First-principles data

Within PET-OMAD-S (machine-learned potential), In2N7Sc5 (C2/m) is found to have an enthalpy of formation of -1.42 eV per atom.
Within AM05, PTi2 (P-62m) (remark: doubtful: it includes the strain energy of another functional's geometry) is found to have an enthalpy of formation of -1.16 eV per atom.
Within GGA-PBE, GaBi (Pm-3m) is found to have an enthalpy of formation of 0.11 eV per atom.
C2/c clinoferrosilite (ferrous metasilicate) (ferromagnetic order) was studied in GGA-PBEsol, where its enthalpy of formation equals -2.08 eV per atom. In the lab, FeSiO3 (phase not stated) shows a formation enthalpy of -276 kcal/mol (298 K).
Within PET-OMat-S (machine-learned potential), GaGeSb3SnTe8 (Pm) is found to have an enthalpy of formation of -0.06 eV per atom.
Within WC, Hf3O8Sn (P-4m2) (remark: doubtful: it includes the strain energy of another functional's geometry) is found to have an enthalpy of formation of -3.04 eV per atom.
gold dioxide (Fd-3m) was studied in r²SCAN+rVV10 (remark: doubtful: it includes the strain energy of another functional's geometry), where its enthalpy of formation equals 0.32 eV per atom.
Within LDA, O4Pb3Sn (I4mm) (remark: doubtful: it includes the strain energy of another functional's geometry) is found to have an enthalpy of formation of -1.36 eV per atom.
GePb3S4 (P4/mmm) was studied in WC (remark: doubtful: it includes the strain energy of another functional's geometry), where its enthalpy of formation equals -0.44 eV per atom.
Ca3CdIn3Pb (R-3m) was studied in GGA-PBEsol, where its enthalpy of formation equals -0.25 eV per atom.
Within SCAN, alpha-GeSe (Pnma) (remark: doubtful: it includes the strain energy of another functional's geometry) is found to have an enthalpy of formation of -0.18 eV per atom. Measurements on it find a formation enthalpy of -0.26066 eV/atom (298.15 K).
Bi3GeS7Sb (P3m1) was studied in rVV10, where its enthalpy of formation equals -0.44 eV per atom.